Simulation summary

PBEsol on HSE06 geometries gives vanadium (V, which isn't a vacancy) on Si's site in diamond cubic Si (Fd-3m) (charge 0, spin 1/2, about D2d symmetry, nucleus: V with 4 Si at 2.45 to 2.46 Å, part of the defect and with the most spin) (remark: transition-metal guests' couplings missed their lab check; the ground state is unsure; not a gapped ground state in this method; sensitive to the k-mesh; the orbital term is left out, and may be large) a ⁵¹V isotropic HFCC of -32.0 MHz and a ⁵¹V anisotropic hyperfine coupling constant b (A∥ = A_iso + 2b) of -29.8 MHz.